Within DFT (r2SCAN), the Ti 2p XPS peak of Co₂TiSi (Fm3̄m, #225) (reference: titanium, in space group 194) is found to have a core-level binding energy shift of 0.48 eV and a relaxation contribution to the binding energy shift of 0.46 eV.